| Formula | Space group | Case | Functional | Theoretical smallest direct gap [eV] | measured |
|---|---|---|---|---|---|
| potassium barium tin iodide K2BaSnI6 | R3, rhombohedral | uniaxial strain ε = +1.6% along [11-20] | DFT-PBEsol | 2.875 | - |
| calcium tin oxide Ca2SnO4 | Pbam, orthorhombic | pressure: 6 GPa | RS-DDH | 5.718 | Ca2SnO4 (Pbam) at ambient pressure: band gap = 5.05 eV |